r2SCAN run on ThPt15In2Sn2 (space group P2/m) finished: net magnetic moment = 0.0 μB/atom
r2SCAN run on HfMoN (space group P4/nmm, tetragonal) finished: net magnetic moment = 0.0 μB/atom